According to HSE06, neodymium at the vanadium position (Nd_V) in alphaII-vanadyl phosphate (remark: 4f levels left out) has a (2-/-) double acceptor level above the valence band of 1.90 eV and a (2-/-) double acceptor level below the conduction band of 1.20 eV.
At the DD-RSH-CAM level, antimony at the germanium position (SbGe) in tetragonal Sr₃GeO₅ (space group P4/ncc) shows a (-/+) transition level above the valence band of 3.93 eV and a (-/+) transition level below the conduction band of 2.38 eV.
According to r²SCAN+rVV10 with HSE06 band edges, fluorine at the selenium position (FSe) in monoclinic ordered SrSe₀.₂S₀.₈ (space group C2/m) (remark: further charges may be stable) has a (0/+) donor level above the valence band of 3.24 eV and a donor ionization energy (0/+) of 0.05 eV.
According to r²SCAN+rVV10 with HSE06 band edges, hydrogen at an interstitial site (Hᵢ) in orthorhombic Ca₄As₃ (space group Pbam) has a (-/+) transition level above the valence band of 0.74 eV and a (-/+) transition level below the conduction band of 0.38 eV.
At the r2SCAN level, the silicon-vacancy pair (SiAl–VAl) in alpha-alumina (space group R3̄c) (remark: Si_Al–v_Al can rearrange into a lower defect) shows a (0/+) donor level above the valence band of 0.37 eV, an acceptor ionization energy (-/0) of 0.72 eV and a (2-/-) double acceptor level above the valence band of 1.02 eV.
According to HSE06, the hafnium self-interstitial (Hfᵢ) in cubic HfOS (hafnium oxysulfide) (space group P2₁3) has a (0/+) donor level above the valence band of 3.31 eV and a donor ionization energy (0/+) of 0.70 eV.
According to r2SCAN, the chlorine-germanium pair (ClO–GeZr) in monoclinic zirconia (space group P2₁/c) (remark: Cl_O–Ge_Zr(+5) may not be converged; the host may rearrange around Cl_O–Ge_Zr(+5)) has a (+/5+) transition level above the valence band of -0.36 eV.
According to r²SCAN+rVV10 with HSE06 band edges, As on P's site in BaP4Te2 (space group Pnma) (site 4c at 0.38 0.25 0.12) (remark: further charges may be stable) has a (0/2+) transition level above the valence band of 0.04 eV and a (0/2+) transition level below the conduction band of 1.67 eV.
According to HSE06, N on O's site in YBiO3 (space group Pnma) (site 8d at 0.18 0.57 0.66) has a (2+/3+) triple donor level above the valence band of 0.15 eV and a (2+/3+) triple donor level below the conduction band of 3.79 eV.
According to r²SCAN with HSE06 band edges, a vacancy on the oxygen sublattice (VO) in rhombohedral NdGa₃(BO₃)₄ (neodymium gallium borate) (space group R32) (Wyck. 18f, x/a = 0.03, y/b = 0.22, z/c = 0.19) (remark: 4f levels left out) has a (0/2+) transition level above the valence band of 3.70 eV, a (0/2+) transition level below the conduction band of 2.94 eV, a (2-/0) transition level above the valence band of 5.21 eV and a (2-/0) transition level below the conduction band of 1.43 eV.
According to DD-RSH-CAM, Zn vacancy in ZnInGaO4 (space group Cmcm) has a (2-/-) double acceptor level above the valence band of 2.85 eV and a (2-/-) double acceptor level below the conduction band of 1.22 eV.
At the PBE0 level, the phosphorus-silicon pair (PSi–SiN) in beta-silicon nitride (remark: P_Si–Si_N(+2) can rearrange into a lower defect; the host may rearrange around P_Si–Si_N(+2); P_Si–Si_N(0) can rearrange into a lower defect; P_Si–Si_N can rearrange into a lower defect) shows a (0/2+) transition level above the valence band of 2.39 eV.